Simulation summary

dielectric-dependent r2SCAN hybrid on r2SCAN geometries run on InP (F-43m, No. 216), Ni substituting for In at the P core of the Lomer edge dislocation, Burgers vector 1/2⟨110⟩, line along ⟨110⟩, glide plane (001), core structure: 5/7 ring, one defect per 16.7 Å of line (remark: the same calculation in r2SCAN missed its lab check in Si; includes the potential of a charged line, which depends on the cell; the crystal between the cell's cores is strongly sheared) finished: E_b to the dislocation (q = -1, E_b > 0 attractive) = 0.83 eV
r2SCAN on HSE06 geometries run on Si2N2O (Cmc21, No. 36), C_N-P_Si complex, charge -1, spin 1/2, about C1 symmetry, nucleus: O with 2 Si at 1.60 to 1.62 Å, 3.87 Å from the atom with the most spin (remark: this charge is never the stable one; in a test radical the isotropic part was over 25% off the all-electron value) finished: isotropic hyperfine interaction with the oxygen-17 nucleus = -8.17 MHz, ¹⁷O dipolar hyperfine coupling T (A∥ = a_iso + 2T) = -0.68 MHz
r2SCAN ΔSCF on r2SCAN+rVV10 geometries run on Ru(0001), with a full layer of H in fcc hollows, Si atom (in C8H23N2Si; bonded to 2 H and 2 N, and to 2 Ru of the surface) of reacted SiH2(NEt2)2 (turned into C8H23N2Si (with H from the slab, on Ru)), coverage 0.63 per nm² (remark: its lab check passed, but had no case like this; other products may be lower) finished: binding energy of the Si 2p3/2 photoemission line (zero at the Fermi level, calibrated using one measured line) = 101.12 eV
r2SCAN+rVV10 run on clean (110) AlAs, reaction As(CH3)3(g) → As(CH3)2* + CH3* (dissociative adsorption; As(CH3)2 goes to the As atom and CH3 to the Al atom) at two bonded surface atoms (bare Al and bare As), 1.36 nm² cell (remark: charges from the smooth valence density) finished: Bader atomic charge on the reacting Al centre at the saddle point = 2.04 e, Bader atomic charge on the reacting C centre at the saddle point = -0.65 e